Calculated properties

r²SCAN+rVV10 run on rhombohedral CuAu₂TiSe₄ (No. 166) finished: mean atomic volume = 20.4 Å^3/atom